{"formula": "In3Sc", "sg": "I4/mmm", "xc": "r2SCAN+rVV10", "formation energy per atom [eV atom⁻¹]": -0.38}